cubic RuAl(111) on cubic ZrO2(111) | r2SCAN+rVV10 with HSE06 band edges (remark: this method failed a lab check: a barrier's change between two metals on one substrate) | Ec − EF at the interface 1.60 eV | EF − Ev at the interface 3.40 eV
cubic SrZrO3(100) with a cubic LiI(100) overlayer | r2SCAN+rVV10 with HSE06 band edges | VBO (film relative to the substrate) 2.00 eV | CBO (film relative to the substrate) 2.12 eV
bilayer with SnS on top of arsenene | r2SCAN+rVV10 with HSE06 band edges (remark: this method failed a lab check: barrier for holes) | VBO (bottom layer relative to the top layer) -0.532 eV
Ga in contact with Al2O3 | r2SCAN meta-GGA (remark: a learned potential made the glass) | work function of the separated electrode 4.22 eV | unrelaxed W_sep 0.748 J/m^2